Crystal; Symmetry; Method; net spin moment [μB/atom]
ZnPt2Ni; No. 65; r2SCAN meta-GGA; 0.28